Computed values

| compound | case | theory | remark | mean abs(C_Q) of ¹¹⁵In bonded to 5 O (12 sites) [MHz] |
|---|---|---|---|---|
| amorphous-phase In<sub>2</sub>O<sub>3</sub> | metal with a share of the trapped electrons at interstitial H (charge -1; with two electrons trapped on metals) | LAK on r²SCAN geometries | such values missed their lab check, which had only other elements; a learned potential made the glass; most sites may ionize in a larger cell; some sites aren't minima in HSE06; most sites include a lasting rearrangement of the glass; most sites are probably less stable than at charge +1 | 188 |